| formula | symmetry | system | functional | remark | result |
|---|---|---|---|---|---|
| Be(PF6)F | R-3, No. 148 | - | r²SCAN+rVV10 | - | cell volume per atom 12.9 Å³/atom |
| TiNb2S4 | Pmma, No. 51 | - | r²SCAN+rVV10 | - | net spin moment 0.00 μB per atom |
| VSe2 | Pa-3, No. 205 | double counting: following, bands: r2scan, kelvin: 600 | r²SCAN+DMFT at 600 K | - | DMFT magnetic-ion character of the band-edge states (lesser of the two edge values, 0 if there is no gap or a broad band defines it) 46 % |
| Pt8ReO4(PO4)(SO4)6 | P-4, No. 81 | (100) face | r2SCAN | - | surface energy σ 0.44 J/m^2 |
| ScSb3Te6 | C2/m | - | r²SCAN+rVV10 | - | E_f -0.44 eV atom⁻¹ |
| Y2CrNiSi4 | Pmmn, No. 59 | (010) face | r2SCAN | - | WF 4.05 eV |
| CoRhSi | Cmcm, No. 63 | - | r2SCAN | - | mass density 8.66 g/cm^3; energy relative to competing phases 35 meV/atom; atomisation energy per atom 5.49 eV atom⁻¹; DOS at the Fermi level 0.55 per eV per atom |
| Ta7Si | P21/m, No. 11 | - | r2SCAN | - | net spin moment 0.00 μB per atom |
| Ca2SnS4 | Fd-3m, No. 227 | - | r²SCAN+rVV10 | - | cell volume per atom 24.9 Å³/atom |
| YMoSe3 | C2/m, No. 12 | - | r²SCAN+rVV10 | - | net spin moment 0.00 μB per atom |
| ZnMoN2 | P3m1 | - | r2SCAN | - | mass density 7.72 g/cm^3; atomisation energy per atom 4.57 eV atom⁻¹ |
| MoIrAl3 | R-3m | - | r2SCAN | - | E_f -0.58 eV atom⁻¹ |
| PbMnZrO5 | P3m1, No. 156 | - | r²SCAN+U+rVV10 | the magnetic order is undecided | net spin moment 0.00 μB per atom |
| Sc2SbS5 | C2/m, No. 12 | - | r²SCAN+rVV10 | - | E_f -1.40 eV atom⁻¹ |
| InTiO3 | P63/mmc, No. 194 | - | r²SCAN+U | the magnetic order is undecided | net spin moment 0.09 μB per atom |
| Cu2Se3 | Pnnm, No. 58 | - | r²SCAN+rVV10 | - | E_f -0.12 eV atom⁻¹ |
| LiMnRhO4 | P4122, No. 91 | - | r²SCAN+U | - | cell volume per atom 10.3 Å³/atom |
| CrCoIrPdPtZn3 | P4/nmm | - | r2SCAN | - | mass density 12.53 g/cm^3; atomisation energy per atom 4.01 eV atom⁻¹; DOS at the Fermi level 0.387 per eV per atom |
| TiNbO4 | C2/m | - | r²SCAN+U | - | net spin moment 0.00 μB per atom |
| KCo3Os4O12 | Im-3, No. 204 | (211) face | r2SCAN | - | surface energy σ 1.34 J/m^2 |
| ZnSnP2 | P-4m2, No. 115 | - | r2SCAN | - | cell volume per atom 22.6 Å³/atom |
| BiIn3Te6 | P-1, No. 2 | - | r²SCAN+rVV10 | - | net spin moment 0.00 μB per atom |
| LiAg3Se2 | P-3m1, No. 164 | - | HSE06 with spin-orbit coupling | - | energy gap E_g from HSE06 with spin-orbit interaction 0.00 eV; signed inversion gap at the HSE06 level (positive if normal, negative if inverted) -0.05 eV |
| Co2RhBi3 | P63/mcm | - | r²SCAN+rVV10 | - | B_0 94 GPa |
| Ba2Ti3Sb4 | Ibam, No. 72 | - | r2SCAN | - | cell volume per atom 31.4 Å³/atom |
| AgTiO2 | C2/m, No. 12 | - | r²SCAN+U | - | E_f -2.41 eV atom⁻¹ |
| SbO2 | P-1, No. 2 | (100) face | r2SCAN | - | surface energy σ 0.63 J/m^2 |
| Mn5Rh4Pt | R-3m | (01-15) surface | r2SCAN | - | surface energy σ 2.18 J/m^2 |
| icosahedral boron arsenide (B6As) | - | - | r²SCAN+rVV10 | - | modulus of rigidity 184 GPa; E 419 GPa |
| Ag6O(SeO4)2 | Fm-3m, No. 225 | no spin | HSE06 | - | calculated band gap 1.29 eV |
| SrMn3O4 | Cc, No. 9 | (001) face | r²SCAN+U | - | surface energy σ 0.92 J/m^2 |
| CsAl(PO4)F | P3, No. 143 | - | HSEsol | - | cell volume per atom 18.1 Å³/atom |